Q: What does r2SCAN meta-GGA give for Ti₄CN₂ (space group #139)?
A: The volume is 11.0 Å³/atom.